## CdAlSiAs3 in C222_1, No. 20, start: r²SCAN
GW (G0W0@r2SCAN) results
calculated electronic band gap: 2.13 eV

## YIrO5 in C2/c
DFT-r2SCAN results
calculated electronic band gap: 0.00 eV

## HgZnSi2P4 in I-4, No. 82
DFT-HSE06 results
calculated electronic band gap: 2.20 eV

## Al4Si3O12 in C2/m, No. 12
DFT-HSE06 results
calculated electronic band gap: 6.64 eV

## ZrN in R-3m, No. 166
r2SCAN+rVV10 results
calculated electronic band gap: 0.00 eV
observed: ZrN (NaCl type, Fm-3m): band gap = 0 eV (a metal, no gap)

## Na2In2Bi2Sb5As in Pmn2_1, No. 31
DFT-HSE06 results
calculated electronic band gap: 0.68 eV

## HgGaAlGeAs4 in P-42_1m, No. 113
DFT-r2SCAN results
calculated electronic band gap: 0.50 eV

## LiCaTiTaO6 in P2_1, No. 4
DFT-r2SCAN results
calculated electronic band gap: 3.69 eV